We ran AM05 on In3GaAl2As6 (C222) (with the lattice vectors of In3GaAl2Sb6) and found that its calculated band gap is 0.00 eV. We ran r2SCAN meta-GGA on MgZn2InGaO6 (Pm) (+1.5% isotropic strain within the (001) plane) and found that its lattice constant a is 5.825 Å, its lattice constant b is 3.356 Å, its lattice constant c is 13.74 Å, its density is 5.438 g/cm³, its mean distance to the nearest neighbour is 1.974 Å and its shortest distance from In to its first shell of neighbours is 2.021 Å.